Computed values

1. conversion of adsorbed H2O and adsorbed fluorine into adsorbed HF and adsorbed OH on Rh(100): harmonic transition-state theory on RPBE//rev-vdW-DF2 (remark: a lower minimum lies just before the saddle; no saddle was found on the path) log10 of the forward reaction rate per site in s⁻¹ at unit coverages and 200 °C 13.0, log10 of the forward reaction rate per site in s⁻¹ at unit coverages and 300 °C 13.1, log10 of the forward reaction rate per site in s⁻¹ at unit coverages and 400 °C 13.1
2. H-transfer step from adsorbed CHC to the Ir(100) surface, CHC* → C2* + H*: harmonic transition-state theory on optB88-vdW//rev-vdW-DF2 (remark: the same calculation in rev-vdW-DF2 missed its lab check on barriers) log10 k_fwd (s⁻¹) at 200 °C -0.1, log10 k_fwd (s⁻¹) at 300 °C 2.2, log10 k_fwd (s⁻¹) at 400 °C 3.9, common logarithm of the rate constant of the back reaction in s⁻¹ per site, at 300 °C and unit coverages 7.6
3. SiCH3(ads) + H(ads) → CH4(ads) + Si(ads) on Co/Si-terminated CoSi2(110): harmonic transition-state theory on r²SCAN+rVV10//rev-vdW-DF2 (remark: the same calculation in rev-vdW-DF2 missed its lab check on barriers) log10 of the forward reaction rate per site in s⁻¹ at unit coverages and 200 °C -10.9, log10 of the forward reaction rate per site in s⁻¹ at unit coverages and 300 °C -6.7, log10 of the forward reaction rate per site in s⁻¹ at unit coverages and 400 °C -3.7, common logarithm of the rate constant of the back reaction in s⁻¹ per site, at 300 °C and unit coverages -0.8
4. decomposition of surface-bound HCHO to surface-bound CH2 and O on Mo(110) with 6.2 coadsorbed Br atoms per nm², 1.12 nm² of surface per periodic cell: harmonic transition-state theory on RPBE//rev-vdW-DF2 log10 k_fwd (s⁻¹) at 200 °C 9.6, log10 k_fwd (s⁻¹) at 300 °C 10.3, log10 k_fwd (s⁻¹) at 400 °C 10.8, common logarithm of the rate constant of the back reaction in s⁻¹ per site, at 300 °C and unit coverages -6.5
5. surface reaction Al(C2H5)2_ads → Al(C2H5)_ads + C2H5_ads at the Al/Ru-terminated (110) surface of RuAl: harmonic transition-state theory on rev-vdW-DF2 (remark: this method missed its lab check on barriers) log10 k_fwd (s⁻¹) at 200 °C 12.4, log10 k_fwd (s⁻¹) at 300 °C 12.4, log10 k_fwd (s⁻¹) at 400 °C 12.4, common logarithm of the rate constant of the back reaction in s⁻¹ per site, at 300 °C and unit coverages 9.3
6. scission of surface-bound COH into surface-bound OH and a carbon adatom on the Al termination of Ni2Al3(10-11): harmonic transition-state theory on optB88-vdW//rev-vdW-DF2 (remark: the same calculation in rev-vdW-DF2 missed its lab check on barriers) log10 k_fwd (s⁻¹) at 200 °C 11.5, log10 k_fwd (s⁻¹) at 300 °C 11.6, log10 k_fwd (s⁻¹) at 400 °C 11.7, common logarithm of the rate constant of the back reaction in s⁻¹ per site, at 300 °C and unit coverages -8.5
7. reaction cyclo[CCCHCHCHCH]* → CCHCHCHCHC* on Mo/Si-terminated tetragonal MoSi2(110): harmonic transition-state theory on RPBE//rev-vdW-DF2 log10 k_fwd (s⁻¹) at 200 °C -9.2, log10 k_fwd (s⁻¹) at 300 °C -5.2, log10 k_fwd (s⁻¹) at 400 °C -2.4, log10(k_rev/s⁻¹) at 300 °C -1.8
8. reaction Al(N(CH3)2)2(dmap)* → Al(N(CH3)2)2* + dmap* on Al/Cu-terminated η2-CuAl(001) (axes b < c < a), dmap: 1-dimethylamino-2-propoxide: harmonic transition-state theory on optB88-vdW//rev-vdW-DF2 (remark: the same calculation in rev-vdW-DF2 missed its lab check on barriers; the barrier may be too low, as DFT didn't follow the whole path) log10 k_fwd (s⁻¹) at 200 °C 5.1, log10 k_fwd (s⁻¹) at 300 °C 6.7, log10 k_fwd (s⁻¹) at 400 °C 7.9, common logarithm of the rate constant of the back reaction in s⁻¹ per site, at 300 °C and unit coverages 5.8, log10 of the fraction of gas-phase collisions with the surface that lead to reaction at 300 °C 0.0
9. Ni(CH2CHCH2)2* dissociation into Ni(CH2CHCH2)(CH2CHCH)* and H* on Si-terminated NiSi2(111) with 5.2 preadsorbed I atoms per nm², 1.15 nm² of surface per periodic cell: harmonic transition-state theory on rev-vdW-DF2 (remark: this method missed its lab check on clean surfaces' barriers; may be too fast, as any rise to the separated fragments isn't counted) log10 k_fwd (s⁻¹) at 200 °C 5.2, log10 k_fwd (s⁻¹) at 300 °C 6.5, log10 k_fwd (s⁻¹) at 400 °C 7.5, log10(reaction probability per collision from the gas) at 300 °C, site blocking by the layer ignored 0.0
10. the reaction CH2C* → CHC* + H* on Al-terminated Al3Ti(110) precovered with 10.7 C per nm², 1.4 nm² cell: harmonic transition-state theory on optB88-vdW//rev-vdW-DF2 (remark: the same calculation in rev-vdW-DF2 missed its lab check on clean surfaces' barriers; the surface itself rearranges; the layer rearranges into a lower form than its reference; the layer has a lower arrangement that the search missed; counts from the reactant's rearranged layer; may include a further rebuilding of the surface) log10 k_fwd (s⁻¹) at 200 °C 7.4, log10 k_fwd (s⁻¹) at 300 °C 8.4, log10 k_fwd (s⁻¹) at 400 °C 9.1
11. reaction SiH2I2* → SiH2I* + I* on Si-terminated tetragonal WSi2(112) precovered with 4.8 CH3 per nm², 1.24 nm² of surface per periodic cell: harmonic transition-state theory on RPBE//rev-vdW-DF2 (remark: the barrier may be too high, as the path starts above the reactants' lowest state; the surface itself rearranges; the layer rearranges into a higher form than its reference, and a lower one may exist; the reactant is unbound in this method, so this means little) log10 k_fwd (s⁻¹) at 200 °C -11.6, log10 k_fwd (s⁻¹) at 300 °C -7.4, log10 k_fwd (s⁻¹) at 400 °C -4.5
12. reaction Al(CH3CH(CH2)CH3)3* → Al(CH3CH(CH2)CH3)2* + CH3CH(CH2)CH3* on Al/Ni-terminated NiAl(110) precovered with 1.8 PF3 per nm², 1.64 nm² of surface per periodic cell: harmonic transition-state theory on RPBE//rev-vdW-DF2 (remark: an adsorbed state may be short-lived; the saddle has no imaginary mode on a rigid slab; may be too fast, as any rise to the separated fragments isn't counted; the reactant is unbound in this method, so this means little) log10 k_fwd (s⁻¹) at 200 °C 7.2, log10 k_fwd (s⁻¹) at 300 °C 8.1, log10 k_fwd (s⁻¹) at 400 °C 8.7
13. the reaction HCl* + O* → OH* + Cl* on Si-terminated PtSi(011) (axes b < a < c): harmonic transition-state theory on r²SCAN+rVV10//rev-vdW-DF2 (remark: the same calculation in rev-vdW-DF2 missed its lab check on barriers; the surface itself rearranges) log10 of the forward reaction rate per site in s⁻¹ at unit coverages and 200 °C 8.7, log10 of the forward reaction rate per site in s⁻¹ at unit coverages and 300 °C 9.3, log10 of the forward reaction rate per site in s⁻¹ at unit coverages and 400 °C 9.6, common logarithm of the rate constant of the back reaction in s⁻¹ per site, at 300 °C and unit coverages -12.8
14. CH3OH* → CH3O* + H* on ethylbenzene-precovered Ru(10-15) (1.8 molecules/nm²), 1.69 nm² cell, PhEt: ethylbenzene: harmonic transition-state theory on RPBE//rev-vdW-DF2 (remark: the reactant is unbound in this method, so this means little) log10 k_fwd (s⁻¹) at 200 °C 11.5, log10 k_fwd (s⁻¹) at 300 °C 11.7, log10 k_fwd (s⁻¹) at 400 °C 11.8
15. elementary step Al(C2H5)F2* → AlF2* + C2H5* on the Al-terminated D0₂₃-ZrAl3(110) slab: harmonic transition-state theory on RPBE//rev-vdW-DF2 log10 k_fwd (s⁻¹) at 200 °C 7.6, log10 k_fwd (s⁻¹) at 300 °C 8.5, log10 k_fwd (s⁻¹) at 400 °C 9.1, common logarithm of the rate constant of the back reaction in s⁻¹ per site, at 300 °C and unit coverages 10.5, log10 of the fraction of gas-phase collisions with the surface that lead to reaction at 300 °C 0.0
16. dissociation of adsorbed SiBrI2 into SiI2* and Br* on Si-terminated Mo5Si3(110): harmonic transition-state theory on RPBE//rev-vdW-DF2 (remark: further bonds break past the saddle) log10 k_fwd (s⁻¹) at 200 °C 11.4, log10 k_fwd (s⁻¹) at 300 °C 11.7, log10 k_fwd (s⁻¹) at 400 °C 11.8, common logarithm of the rate constant of the back reaction in s⁻¹ per site, at 300 °C and unit coverages 1.4
17. reaction Ti(N(CH3)2)3(Cp)* → Ti(CH3NCH2)(N(CH3)2)2(Cp)* + H* on Si-terminated C54-TiSi2(111) precovered with 8.8 Si per nm², 1.82 nm² of surface per periodic cell: harmonic transition-state theory on r²SCAN+rVV10//rev-vdW-DF2 (remark: the same calculation in rev-vdW-DF2 missed its lab check on clean surfaces' barriers; the barrier may be too high, as the path starts above the reactants' lowest state; the search may have missed a lower arrangement of the layer; may be too fast, as any rise to the separated fragments isn't counted) log10 k_fwd (s⁻¹) at 200 °C 3.4, log10 k_fwd (s⁻¹) at 300 °C 5.3, log10 k_fwd (s⁻¹) at 400 °C 6.6, log10 of the fraction of gas-phase collisions with the surface that lead to reaction at 300 °C -1.9
18. surface reaction SiI2OCH(CH3)2_ads → CH3CH(CH3)O_ads + SiI2_ads at the Si/Ti-terminated (0001) surface of Ti5Si3: harmonic transition-state theory on r²SCAN+rVV10//rev-vdW-DF2 (remark: the same calculation in rev-vdW-DF2 missed its lab check on barriers; run without spin, with rev-vdW-DF2's change with spin added; the program warned about an electronic state; the saddle has no imaginary mode on a rigid slab) log10 k_fwd (s⁻¹) at 200 °C 0.3, log10 k_fwd (s⁻¹) at 300 °C 2.6, log10 k_fwd (s⁻¹) at 400 °C 4.1, common logarithm of the rate constant of the back reaction in s⁻¹ per site, at 300 °C and unit coverages -7.9
19. adsorbed CH2N → adsorbed HCN + adsorbed H on θ-CuAl2(101) with Al/Cu termination: harmonic transition-state theory on optB88-vdW//rev-vdW-DF2 (remark: the same calculation in rev-vdW-DF2 missed its lab check on barriers) log10 k_fwd (s⁻¹) at 200 °C 2.4, log10 k_fwd (s⁻¹) at 300 °C 4.3, log10 k_fwd (s⁻¹) at 400 °C 5.6, common logarithm of the rate constant of the back reaction in s⁻¹ per site, at 300 °C and unit coverages 7.0
20. reaction TaCp(NH)* → Ta(Cp)* + NH* on N-terminated ε-TaN(10-11): harmonic transition-state theory on r²SCAN+rVV10//rev-vdW-DF2 (remark: the same calculation in rev-vdW-DF2 missed its lab check on barriers; no saddle was found on the path) log10 k_fwd (s⁻¹) at 200 °C 7.9, log10 k_fwd (s⁻¹) at 300 °C 9.0, log10 k_fwd (s⁻¹) at 400 °C 9.7, common logarithm of the rate constant of the back reaction in s⁻¹ per site, at 300 °C and unit coverages 8.9
21. reaction Co(iPr-amd)2* → Co(CH3CH(CH3)NC(CH3)NC(CH3)CH3)(iPr-amd)* + H* on Co/Si-terminated CoSi(100) precovered with 2.6 CH3 per nm², 1.56 nm² cell, iPr-amd: N,N'-diisopropylacetamidinate: harmonic transition-state theory on rev-vdW-DF2 (remark: this method missed its lab check on clean surfaces' barriers; a bond is so stretched that an adsorbate may be little more than its pieces; the barrier may be far too high, as the path may not begin at the reactant's lowest pose; may be too fast, as any rise to the separated fragments isn't counted) log10 k_fwd (s⁻¹) at 200 °C 4.8, log10 k_fwd (s⁻¹) at 300 °C 6.4, log10 k_fwd (s⁻¹) at 400 °C 7.5
22. splitting of surface-bound HfHNCl into surface-bound HfHCl and one nitrogen adatom on the hafnium/nitrogen-terminated (100) face of HfN: harmonic transition-state theory on RPBE//rev-vdW-DF2 log10 k_fwd (s⁻¹) at 200 °C -20.4, log10 k_fwd (s⁻¹) at 300 °C -14.6, log10 k_fwd (s⁻¹) at 400 °C -10.5, common logarithm of the rate constant of the back reaction in s⁻¹ per site, at 300 °C and unit coverages 7.6
23. the reaction SiCl4* → SiCl3* + Cl* on Ni-terminated δ-Ni2Si(100) (axes b < a < c) precovered with 15.3 Si per nm², 1.05 nm² cell: harmonic transition-state theory on RPBE//rev-vdW-DF2 (remark: the reactant is unbound in this method, so this means little) log10 k_fwd (s⁻¹) at 200 °C 2.7, log10 k_fwd (s⁻¹) at 300 °C 4.3, log10 k_fwd (s⁻¹) at 400 °C 5.5
24. TiO* → Ti* + O* on the N,Ti-terminated (100) face of TiN: harmonic transition-state theory on r²SCAN+rVV10//rev-vdW-DF2 (remark: the same calculation in rev-vdW-DF2 missed its lab check on barriers) log10 k_fwd (s⁻¹) at 200 °C -11.8, log10 k_fwd (s⁻¹) at 300 °C -7.5, log10 k_fwd (s⁻¹) at 400 °C -4.4, common logarithm of the rate constant of the back reaction in s⁻¹ per site, at 300 °C and unit coverages 12.2
25. breakup of surface-bound SiHI2 into an adsorbed SiI2 fragment and one hydrogen adatom on the scandium/silicon-terminated (010) face of ScSi (c the shortest axis, b the longest): harmonic transition-state theory on optB88-vdW//rev-vdW-DF2 (remark: the same calculation in rev-vdW-DF2 missed its lab check on barriers; only an estimate, as no saddle converged; a reactant or product has no intact minimum; further bonds break past the saddle) log10 k_fwd (s⁻¹) at 200 °C 10.6, log10 k_fwd (s⁻¹) at 300 °C 11.1, log10 k_fwd (s⁻¹) at 400 °C 11.5
26. reaction Ni(iPr-dad)2* → Ni(iPr-dad)* + iPr-dad* on Ni(111), iPr-dad: 1,4-diisopropyl-1,4-diazabutadiene: harmonic transition-state theory on rev-vdW-DF2 (remark: this method missed its lab check on barriers; the barrier may be far too high, as the path may not begin at the reactant's lowest pose; DFT didn't follow the whole path) log10 k_fwd (s⁻¹) at 200 °C -3.8, log10 k_fwd (s⁻¹) at 300 °C -0.5, log10 k_fwd (s⁻¹) at 400 °C 1.8, common logarithm of the rate constant of the back reaction in s⁻¹ per site, at 300 °C and unit coverages -9.0, log10 of the fraction of gas-phase collisions with the surface that lead to reaction at 300 °C 0.0
27. surface reaction SiF2CH3* → CH3* + SiF2* on the Si termination of HfSi(210) indexed with b < c < a: harmonic transition-state theory on optB88-vdW//rev-vdW-DF2 (remark: the same calculation in rev-vdW-DF2 missed its lab check on barriers) log10 k_fwd (s⁻¹) at 200 °C 2.6, log10 k_fwd (s⁻¹) at 300 °C 4.4, log10 k_fwd (s⁻¹) at 400 °C 5.7, common logarithm of the rate constant of the back reaction in s⁻¹ per site, at 300 °C and unit coverages 12.0